## phenacite-type Ge3N4, biaxially strained by -0.75% in the (0001) plane
DFT-PBEsol results
static dielectric constant: 10
experiment: Ge3N4 (phase not stated): static permittivity 6.5 (film)

## NaNbS2 (P63/mmc)
PET-OMAD-S (machine-learned potential) results
remark: without LO-TO splitting
highest zone-center phonon frequency: 398 cm-1

## monoclinic Al4 Mn1 Te8 Zn1 (C2), +1% biaxial strain parallel to (001), zero out-of-plane strain
DFT-PBEsol results
largest spin moment on one atom: 4.112 μB
energy relative to the unstrained cell: 1.412 meV/atom
mean in-plane stress, positive in tension: 0.735 GPa

## monoclinic S2 Se4 Sn2 V1 (C2/m)
PBE+D3(BJ) results
lattice constant a: 19.66 Å
lattice constant b: 3.610 Å
lattice constant c: 5.701 Å
density: 5.488 g/cm³
mean distance to the nearest neighbour: 2.547 Å
β of the conventional cell: 90.39 °

## orthorhombic Cd3 Pb1 S4 (Cmmm)
DFT-PBEsol results
volume: 21 Å³/atom

## orthorhombic B4 Fe7 Mn1 (Cmm2), biaxially strained by +2.4% in the (001) plane
MACE-MPA-0 (machine-learned potential) results
energy relative to the unstrained cell: 14.20 meV/atom
mean in-plane stress, positive in tension: 10.07 GPa

## hexagonal ordered InGa0.5Al0.5O3 (P-6m2)
PBEsol+D3(BJ)-ATM results
formation energy: -2.1 eV/atom

## HfTi2S5Se (P3m1)
PBE+D3(BJ) results
formation energy: -1.5 eV/atom